Computed values

Crystal, Space group, Case, Functional, Remark, Result
Se4 Sn1 Zn2, "P-42m, No. 111", "neutral Se monovacancy, 28-atom cell", HISS, -, theoretical widest DOS gap near the Fermi level EF 1.880 eV; theoretical energy gap between occupied and unoccupied states 1.880 eV
La2C2O, C2/c, "(010) surface, 4.3 Å film", r2SCAN meta-GGA, -, electronic density of states near the Fermi level (within about 0.2 eV) 0.427 states/eV per atom
S4 Sn1 Zr1, "P21/m, No. 11", "nanosheet, 2 layers", rVV10, -, cleavage energy Ecl 0.4 J/m^2
(100) Al1 Ca1 Pt1 surface, "P4/nmm, No. 129", 4.2 Å film, AM05, doubtful: it includes the strain energy of another functional's geometry, surface energy per unit area 1.2 J/m^2
(11-20) C2 Cs1 Pt1 Rb1 surface, "P3m1, No. 156", 5.5 Å film, HSE06 hybrid DFT, -, surface energy per unit area 0.2 J/m^2
Sr2VN3, C2/c, "Sn substituting for V, 1 in 4", r2SCAN+D3(BJ)-ATM, doubtful: it includes the strain energy of another functional's geometry, substitution energy E_sub 6.0 eV
Sr5 Zn6, "C2/m, No. 12", "Ga substitutional on Zn (site 3 of 3), 1 in 18", DFT (PBEsol), -, electronic density of states near the Fermi level (within about 0.4 eV) 0.822 states/eV per atom
BaSrFeO4, Cmcm, -, HSE06 hybrid DFT, doubtful, spin polarization near the Fermi level 99.90 %
L12 Ni3Al, -, "In substitutional on Al, 25% In", WC, -, electronic density of states near the Fermi level (within about 0.4 eV) 1.009 states/eV per atom; spin polarization near the Fermi level -28.48 %; total magnetic moment per cell 2.833 Bohr magnetons; highest spin moment of any atom 0.245 Bohr magnetons
(100) C1 Hf2 N2 Nb2 surface, "Imm2, No. 44", 4.4 Å film, DFT (PBEsol), -, surface energy per unit area 1.9 J/m^2
S8 V1 Zr3, "R-3m, No. 166", -, DFT-LDA, -, net spin moment 0.1 μB per atom
ScAsTe, Pnma, -, r2SCAN+SOC, doubtful: it includes the strain energy of another functional's geometry, E_f -1.1 eV atom⁻¹
Cd2 Hg2 Pb1 Se5, "P1, No. 1", "neutral Se monovacancy (next to 1 Cd, 1 Hg and 2 Pb), 30-atom cell", DFT (PBEsol), -, average nearest-neighbor outward relaxation at the defect site -0.588 Å; max. displacement of host atoms 1.912 Å
Al3 Ba2 Ge4 Mg1, "P-4m2, No. 115", "neutral Al monovacancy (4-fold site), 30-atom cell, from the pure elements", MS-PBEl, doubtful: it includes the strain energy of another functional's geometry, formation energy -0.4 eV
Ga2 In1 Sb3, "Cmc21, No. 36", -, MACE-MPA-0 (machine-learned potential), -, cell volume per atom 32 A^3/atom
Fe1 Ni2, "I41/amd, No. 141", -, DFT (PBEsol), without LO-TO splitting, top zone-centre optical mode 291 cm-1